Simulation summary

[DD-PBE0 on HSE06 geometries] 4H-carborundum, nitrogen–carbon defect pair (N_C–C_Si), 4H polytype, charge 0, spin 1/2, on the hexagonal site of C and the quasi-cubic site of Si, about Cs symmetry, nucleus: Si with 4 C at 1.88 to 1.94 Å, 3.05 Å from the atom with the most spin, mean of 2 alike: net spin on the atom (in its Voronoi cell) = 0.016 electrons
[r2SCAN+rVV10] freestanding HfO₂ membrane with (011) faces and 8 cation layers, derived from the polar oIII polymorph (Pca2_1), c as the polar axis, uptake of 1 H₂O per surface in a 37 Å² cell (remark: this method missed its lab check; includes the effect of the field from its faces' net charge; the bare film is only metastable; it may have no barrier to the lower form; only metastable): energy change from the bare film (per H2O taken up, negative if favorable) = -2.129 eV
[RPBE//r2SCAN+rVV10] clean AlN(10-10), reaction SiH4(g) → SiH3* + H* (dissociative adsorption; SiH3 goes to the Al atom and H to the N atom) at two top atoms that face each other across a trough (bare Al and bare N), 1.23 nm² cell (remark: not checked against measurements): adsorption energy before reaction (negative if bound) = -0.03 eV, reaction energy (from the separated reactants to the product) = -1.03 eV
[HSE06 on r2SCAN geometries] Ga₂O₃ (amorphous), O atom (bonded to 3 Ga; 2.96 Å from the defect) at an O vacancy holding two H (charge +2; as one H on metal and a hydroxyl; the missing O was bonded to 3 Ga; nearest metals Ga at 1.8 Å, Ga at 1.8 Å, Ga at 2.3 Å, Ga at 2.9 Å and Ga at 3.3 Å) (remark: such values missed their lab check; a learned potential made the glass): quadrupole coupling C_Q of ¹⁷O = 6.67 MHz
[RPBE ΔSCF on r2SCAN+rVV10 geometries] adsorbate-free Pt (111) facet, Ge atom (in GeH; bonded to H, and to 3 Pt of the surface) of reacted GeH4 (split into GeH (on Pt) and 3 × H (on Pt)), at a coverage of 0.94/nm² (remark: its lab check passed, but had no case like this; a 3p hole stands in for the 3d one; other products may be lower): core-level Ge 3d5/2 binding energy (from the Fermi level, calibrated to one measured line) = 29.52 eV
[r2SCAN-D4//ωB97X-D3(BJ)] MoOCl₄ + HBr → MoOBrCl₃ + HCl (gas-phase protonolysis) (remark: the same calculation in ωB97M-V missed its lab check on transition metals' reaction enthalpies): reaction enthalpy at 298 K = -2.4 kJ/mol
[TASK on r2SCAN geometries] cubic SrTiO3 (Pm-3m) with W on 3.7% of the Ti sites (6.2×10²⁰ cm⁻³), periodic array of neutral dopants, at the undoped r2SCAN lattice, no spin-orbit coupling (remark: not checked against measurements): Fermi level above the conduction band edge = 0.181 eV
[rev-vdW-DF2] reaction Ni(iPr-amd)2* → Ni(CH3CH(CH3)NC(CH2)NCH(CH3)CH3)(iPr-amd)* + H* on Ni/Si-terminated NiSi(111) precovered with 0.6 iPr-amd per nm², 1.54 nm² cell, iPr-amd: N,N'-diisopropylacetamidinate (remark: this method missed its lab check on clean surfaces' barriers): energy of the transition state relative to the gas-phase reactant = -0.90 eV